First-principles data

According to DFT-r2SCAN, TaNi2B4 in Immm has a Drude plasma frequency of 4.16 eV, an rms band velocity at the Fermi level of 3.88 ×10⁵ m/s, a bulk resistivity × electron mean free path of 12.1 ×10⁻¹⁶ Ω m², a ħω_p,min of 2.74 eV, a maximum plasma frequency of 5.11 eV and a resistivity scaling figure of merit ρλ for the best axis of 7.87 ×10⁻¹⁶ Ω m².
According to DFT-r2SCAN, Y6C2Te3S in #12 has a Drude plasma frequency of 3.08 eV, an rms band velocity at the Fermi level of 5.00 ×10⁵ m/s, a bulk resistivity × electron mean free path of 26.7 ×10⁻¹⁶ Ω m², a ħω_p,min of 1.72 eV, a maximum plasma frequency of 3.60 eV and a resistivity scaling figure of merit ρλ for the best axis of 20.1 ×10⁻¹⁶ Ω m².
According to r²SCAN+rVV10, FrZnBi in #187 has a Drude plasma frequency of 0.62 eV, an rms band velocity at the Fermi level of 6.17 ×10⁵ m/s, a ħω_p,min of 0.06 eV, a maximum plasma frequency of 0.76 eV and a resistivity scaling figure of merit ρλ for the best axis of 803 ×10⁻¹⁶ Ω m².
At the DFT-r2SCAN level, Sr2Cu2Al in #15 shows a Drude plasma frequency of 2.96 eV, an rms band velocity at the Fermi level of 3.77 ×10⁵ m/s, a bulk resistivity × electron mean free path of 23.4 ×10⁻¹⁶ Ω m², a ħω_p,min of 2.31 eV, a maximum plasma frequency of 3.90 eV and a resistivity scaling figure of merit ρλ for the best axis of 14.2 ×10⁻¹⁶ Ω m².
According to DFT-r2SCAN, La2AgZn4Al3 in #115 has a Drude plasma frequency of 4.48 eV, an rms band velocity at the Fermi level of 6.41 ×10⁵ m/s, a bulk resistivity × electron mean free path of 16.4 ×10⁻¹⁶ Ω m², a ħω_p,min of 4.18 eV, a maximum plasma frequency of 4.62 eV and a resistivity scaling figure of merit ρλ for the best axis of 14.7 ×10⁻¹⁶ Ω m².
According to DFT-r2SCAN, SrCu2Zn in #160 has a Drude plasma frequency of 5.89 eV, an rms band velocity at the Fermi level of 7.86 ×10⁵ m/s, a bulk resistivity × electron mean free path of 12.1 ×10⁻¹⁶ Ω m², a ħω_p,min of 3.37 eV, a maximum plasma frequency of 6.81 eV and a resistivity scaling figure of merit ρλ for the best axis of 9.51 ×10⁻¹⁶ Ω m².
According to r²SCAN+rVV10, Ag2AlSnTe4 in I-4 has a Drude plasma frequency of 1.60 eV, an rms band velocity at the Fermi level of 2.33 ×10⁵ m/s, a bulk resistivity × electron mean free path of 48.7 ×10⁻¹⁶ Ω m², a ħω_p,min of 1.17 eV, a maximum plasma frequency of 1.77 eV and a resistivity scaling figure of merit ρλ for the best axis of 40.7 ×10⁻¹⁶ Ω m².
At the DFT-r2SCAN level, ScCo4In in #186 shows a Drude plasma frequency of 3.12 eV, an rms band velocity at the Fermi level of 2.28 ×10⁵ m/s, a bulk resistivity × electron mean free path of 13.6 ×10⁻¹⁶ Ω m², a ħω_p,min of 2.76 eV, a maximum plasma frequency of 3.29 eV and a resistivity scaling figure of merit ρλ for the best axis of 12.0 ×10⁻¹⁶ Ω m².
At the DFT-r2SCAN level, Mn4SnS8 in #166 shows a Drude plasma frequency of 2.27 eV, an rms band velocity at the Fermi level of 2.98 ×10⁵ m/s, a bulk resistivity × electron mean free path of 30.8 ×10⁻¹⁶ Ω m², a ħω_p,min of 2.18 eV, a maximum plasma frequency of 2.32 eV and a resistivity scaling figure of merit ρλ for the best axis of 28.6 ×10⁻¹⁶ Ω m².
According to DFT-r2SCAN, YAg4 in #87 has a Drude plasma frequency of 4.43 eV, an rms band velocity at the Fermi level of 6.24 ×10⁵ m/s, a bulk resistivity × electron mean free path of 17.4 ×10⁻¹⁶ Ω m², a ħω_p,min of 4.35 eV, a maximum plasma frequency of 4.58 eV and a resistivity scaling figure of merit ρλ for the best axis of 15.7 ×10⁻¹⁶ Ω m².
At the DFT-r2SCAN level, NiAuSn2 in #164 shows a Drude plasma frequency of 6.37 eV, an rms band velocity at the Fermi level of 7.72 ×10⁵ m/s, a bulk resistivity × electron mean free path of 10.7 ×10⁻¹⁶ Ω m², a ħω_p,min of 4.89 eV, a maximum plasma frequency of 7.00 eV and a resistivity scaling figure of merit ρλ for the best axis of 9.22 ×10⁻¹⁶ Ω m².
According to DFT-r2SCAN, Sc2VPd9 in P4/mmm has a Drude plasma frequency of 2.75 eV, an rms band velocity at the Fermi level of 3.34 ×10⁵ m/s, a bulk resistivity × electron mean free path of 24.4 ×10⁻¹⁶ Ω m², a ħω_p,min of 1.77 eV, a maximum plasma frequency of 3.12 eV and a resistivity scaling figure of merit ρλ for the best axis of 19.7 ×10⁻¹⁶ Ω m².
At the DFT-r2SCAN level, Ta6Nb3Ru in #11 shows a Drude plasma frequency of 4.40 eV, an rms band velocity at the Fermi level of 3.47 ×10⁵ m/s, a bulk resistivity × electron mean free path of 9.77 ×10⁻¹⁶ Ω m², a ħω_p,min of 4.28 eV, a maximum plasma frequency of 4.63 eV and a resistivity scaling figure of merit ρλ for the best axis of 8.79 ×10⁻¹⁶ Ω m².
At the DFT-r2SCAN level, MnPd4Zn5 in #123 shows a Drude plasma frequency of 4.95 eV, an rms band velocity at the Fermi level of 6.01 ×10⁵ m/s, a bulk resistivity × electron mean free path of 12.7 ×10⁻¹⁶ Ω m², a ħω_p,min of 3.60 eV, a maximum plasma frequency of 5.51 eV and a resistivity scaling figure of merit ρλ for the best axis of 10.3 ×10⁻¹⁶ Ω m².
At the DFT-r2SCAN level, ThCoGa4 in #63 shows a Drude plasma frequency of 4.04 eV, an rms band velocity at the Fermi level of 5.23 ×10⁵ m/s, a bulk resistivity × electron mean free path of 17.2 ×10⁻¹⁶ Ω m², a ħω_p,min of 2.92 eV, a maximum plasma frequency of 4.50 eV and a resistivity scaling figure of merit ρλ for the best axis of 13.9 ×10⁻¹⁶ Ω m².
According to DFT-r2SCAN, MnIr3 in Pmmn has a Drude plasma frequency of 3.43 eV, an rms band velocity at the Fermi level of 2.42 ×10⁵ m/s, a bulk resistivity × electron mean free path of 11.3 ×10⁻¹⁶ Ω m², a ħω_p,min of 1.84 eV, a maximum plasma frequency of 4.38 eV and a resistivity scaling figure of merit ρλ for the best axis of 7.05 ×10⁻¹⁶ Ω m².